Calculated properties

transition-state theory on r²SCAN+rVV10 gives the reaction O-H* + Ru(EtCp)(dmpd) → O-Ru(EtCp)* + Hdmpd (Ru(EtCp)(dmpd) = (2,4-dimethylpentadienyl)(ethylcyclopentadienyl)ruthenium) at a full inhibitor layer of acetic acid (bound by AcOH + OH* → C2H3O2* + H2O; 3.4 per nm²), less one molecule per cell, on amorphous SiO₂ surface with an OH density of 4.1 nm⁻² (1.45 nm² surface unit cell, gas-phase pressure of 10 Pa) (remark: not checked against measurements; one patch of a glass that a learned potential made; the slab has a lower form; with estimated vibrations) a log10 k in s⁻¹ for the product desorption step at 250 °C of 6.7 and a lg of the reactive collision probability at the surface at 250 °C of -11.9.
transition-state theory on HSE06-D3(BJ)//r²SCAN+rVV10 gives the reaction N-H* + HBpin → N-B(pin)* + H2 (HBpin = pinacolborane) on NH₂/NH-terminated amorphous Si₃N₄ (4.3 NH₂/nm², 4.3 NH/nm²) (1.16 nm² surface unit cell, gas-phase pressure of 10 Pa) (remark: not checked against measurements; its edge-sharing tetrahedra may be unusually reactive; one patch of a glass that a learned potential made; the slab has a lower form) a log10 k in s⁻¹ for the product desorption step at 250 °C of 12.4.